Computed values

1. BrO4Sb2Tl in No. 123: HSE06 V/N 16.2 Å³ per atom
2. zinc pyroarsenate in No. 15: MACE-MPA-0 (machine-learned potential) V/N 13.2 Å³ per atom